Calculations on Ba$_5$Mg (space group No. 123) with r²SCAN yield a ΔH$_f$ of 0.0 eV/atom.

Calculations on Pd$_2$Pu (space group No. 227) with SevenNet-0 (machine-learned potential) yield a ΔH$_f$ of -0.2 eV/atom.

Calculations on BiLaTeY (space group No. 160) with HSE06 (remark: doubtful: it includes the strain energy of another functional's geometry) yield a ΔH$_f$ of -1.5 eV/atom.

Calculations on LaInZnTeSe2 (space group Pm) with AM05 (remark: doubtful: it includes the strain energy of another functional's geometry) yield a ΔH$_f$ of -1.0 eV/atom.